Simulation summary

compound; symmetry; method; result
MnAu2F8; P21/c, monoclinic; r2SCAN+U; effective mass of electrons 2.20 m_e
K3UF7; I41/a, tetragonal; r2SCAN+U; energy offset ΔE to the next same-spin valence band 0.00 eV
Li4Mn3O7; P-1, triclinic; r2SCAN+U; "electron density-of-states effective mass 1.5 m_e; N_C (300 K) 4.7e+19 cm^-3; energy separation to the next conduction band of the same spin 0.17 eV; energy of the opposite-spin conduction band minimum above the CBM 0.57 eV; effective mass of holes 5.9 m_e; valence-band density-of-states effective mass 9.5 m_e"
SrCa3S4; Cmmm, orthorhombic; r²SCAN; "effective hole mass along the crystallographic c axis 0.88 m_e; hole effective mass along [100] 0.90 m_e; hole effective mass along b 0.93 m_e"